Simulation summary

| Formula | Symmetry | Case | Functional | Remark | Result |
|---|---|---|---|---|---|
| Zn2NiPt6 | Fmmm | - | LDA | - | average DOS within approximately ±0.4 eV of the Fermi level 0.906 states/eV per atom |
| 2H-TaS2 | P63/mmc | O substituting for S, 1 in 16 | rVV10 | doubtful: the cells may differ in a second way, such as a distortion that only some of them made, so their differences needn't come from the stated change | average DOS within approximately ±0.4 eV of the Fermi level 0.633 states/eV per atom |
| NbFeCo4 | F-43m | neutral Nb vacancy, 24-atom cell | N12 | - | average DOS within approximately ±0.4 eV of the Fermi level 1.319 states/eV per atom; spin polarization near the Fermi level -53.80 %; total spin moment per cell 29.77 μ_B; highest spin moment of any atom 2.665 μ_B |
| Sn2MnZr6 | P-62m | neutral Zr vacancy defect (14-fold site), 27-atom supercell | HISS | - | average DOS within approximately ±0.4 eV of the Fermi level 0.633 states/eV per atom |
| Sn2PdSc3 | P4/mmm | - | r2SCAN | - | average DOS within approximately ±0.4 eV of the Fermi level 0.750 states/eV per atom; G_VRH 27.41 GPa; VRH-averaged elastic modulus E 74.25 GPa; elastic constant C11 122.9 GPa; elastic constant C12 57.47 GPa; elastic constant C13 69.80 GPa |
| gold difluoride | Cmce | Zn substitutional on Au, on 1 of 8 sublattice sites | r2SCAN+D3(BJ) | - | average DOS within approximately ±0.4 eV of the Fermi level 0.339 states/eV per atom |
| In2PdPtTi2 | P-6m2 | Pb substitutional on In (next to 3 Pd, 2 Pt and 6 Ti), on 1 of 12 sublattice sites | rev-vdW-DF2 | - | average DOS within approximately ±0.4 eV of the Fermi level 0.781 states/eV per atom |
| WNb2Se6 | C2/m | - | r2SCAN | - | average DOS within approximately ±0.4 eV of the Fermi level 0.316 states/eV per atom |
| FeRh2Pt | P4/mmm | neutral Rh vacancy, 32-atom cell | r2SCAN+rVV10 | - | average DOS within approximately ±0.4 eV of the Fermi level 0.777 states/eV per atom; spin polarization near the Fermi level 2.56 %; highest spin moment of any atom 3.454 μ_B |
| AlAuNb | I4mm | neutral Au vacancy defect, 27-atom supercell | HISS | - | average DOS within approximately ±0.4 eV of the Fermi level 0.373 states/eV per atom |
| In8AgCa2 | P4/mmm | Ge substitutional on In (site 2 of 3), on 1 of 32 sublattice sites | r2SCAN+SOC | - | average DOS within approximately ±0.4 eV of the Fermi level 0.406 states/eV per atom |
| PdCo4Zr | F-43m | Mn substitutional on Co, on 1 of 16 sublattice sites | r2SCAN | - | average DOS within approximately ±0.4 eV of the Fermi level 0.864 states/eV per atom; spin polarization near the Fermi level -58.76 %; total spin moment per cell 26.52 μ_B; highest spin moment of any atom 3.342 μ_B |